DFT results

With r2SCAN+rVV10, we obtain for KLiAgAsS4 (I-4) a volume of 22.5 Å³/atom. With band alignment in G0W0 (on r2SCAN's bands), we obtain for the (001) surface of calcium ferrite-type MgAl2O4 (Pnma) an ionisation energy by G0W0 at the most stable face of 9.62 eV and an electron affinity by G0W0 at the most stable face of 0.78 eV. With DFT (r2SCAN), we obtain for the Sr5Sn2P6(021) surface (Pbam) a surface energy of 0.69 J/m2. Calculations on Ba2LaYSnOS2 (P4/nmm) with r2SCAN+rVV10 yield a net moment of 0.00 μB/atom. Calculations on the (110) surface of TiTa6WP8 (Cmm2) with DFT (r2SCAN) yield a surface energy of 2.32 J/m2. Calculations on Sc3Zr6C8 (P-3m1) with DFT (r2SCAN) yield a density of 5.46 g/cm³, an energy above competing phases of 30 meV/atom, a cohesive energy of 7.16 eV/atom and a states at Fermi level of 0.26 per eV per atom. With DFT (r2SCAN), we obtain for CdSiSb2 (I-42d) a density of 5.26 g/cm³, an energy above competing phases of 63 meV/atom and a cohesive energy of 2.69 eV/atom. Calculations on FeAsO3 (P21/c) with r2SCAN+U yield a volume of 15.6 Å³/atom. Calculations on U2B2O8(SeO3) (P-1) with r2SCAN+D4 yield a net moment of 0.00 μB/atom. Calculations on CsLaMgTe3 (Cmcm) with hybrid DFT (HSE06) yield a calculated band gap of 2.51 eV. Calculations on AgBiP2S6 (P21) with r2SCAN+rVV10 yield a bulk modulus of 35 GPa. With the learned potential PET-MAD, at its own relaxed structure and not DFT's, we obtain for KPa2ZrP4 (R-3m) a volume in a learned potential, at its own relaxed structure of 23.33 Å³ per atom, a formation energy in a learned potential, at its own relaxed structures of -1.404 eV per atom and an energy above rivals in a learned potential, at its own relaxed structures of 29 meV per atom. With r2SCAN+U, we obtain for MoO2 (I4/m) a net moment of 0.67 μB/atom. With hybrid DFT (HSE06), we obtain for AgBi12Ga11O48 (C2/m) (no spin) a volume of 11.7 Å³/atom. Calculations on Cr2GeO5 (C2/c) with DFT (r2SCAN) yield a density of 5.44 g/cm³, an energy above competing phases of 50 meV/atom and a cohesive energy of 5.29 eV/atom. With DFT (r2SCAN), we obtain for the Zr5Si3C(21-31) surface (P63/mcm) a surface energy of 2.16 J/m2.